1. one titanium atom incorporated on the silicon sublattice of NiSi at 0.3 Å below the Ni/Si-terminated (111) face, axes b < a < c, Ti relaxes off the site: r²SCAN+rVV10 on rescaled rev-vdW-DF2 geometries (remark: the same calculation in rev-vdW-DF2 missed its lab check on pure metals) substitutional energy of Ti at the Si site (μ_Ti and μ_Si from the pure solids) -0.05 eV, E_segr from a like site at 4.9 Å depth to this site (negative if exothermic) -0.57 eV
2. Si at the Σ5 (210)[001] symmetric tilt grain boundary in fcc Rh, one solute atom per 0.81 nm²: RPBE (remark: only its sign in r2SCAN was checked against measurements) solute-induced change in the work of separation per solute atom in the Rice-Wang model, lowest-energy site on either fracture surface (negative = embrittling) -0.14 eV
3. aqueous cleavage of the B-O bond of B(OH)2-OSi(OH)3 (a cluster model of borosilicate glass) by HF with acetic acid, 3 further explicit waters, etchant at 1 mol/L, its parts already together, associative path: LC-ωPBE-D3(BJ)/SMD//B3LYP-D4 (remark: this method missed its lab check) ΔG‡ at 25 °C (maximum rise in G from the reactants or any prior minimum) 43.1 kJ/mol, common logarithm of the transition-state theory (TST) rate per bond per second with 1 molar pre-associated etchant at 25 °C 5.2
4. a-In-Zn-O (cation ratio In:Zn = 1:3), Zn atom (bonded to 4 O; 2.95 Å from the defect) at an O vacancy (charge +2; the missing O was bonded to 3 In and 1 Zn; nearest metals In at 2.0 Å, In at 2.2 Å, In at 2.6 Å, Zn at 2.8 Å and Zn at 2.9 Å): HSE06 on r²SCAN geometries (remark: such values missed their lab check; a learned potential made the glass; includes a lasting rearrangement of the glass) ⁶⁷Zn quadrupolar coupling constant C_Q 21.6 MHz